- β-silicon nitride (P6$_3$/m, #176), tin at the silicon position (Sn$_{Si}$), neutral defects, 1 × 10²⁰ cm⁻³, directionally averaged: r2SCAN + T-matrix and Boltzmann transport (remark: this method missed its lab check; may not be converged in the phonon mesh; this method makes the pure crystal's conductivity far too high) thermal resistivity increment ΔW (300 K) 9.7 m K/kW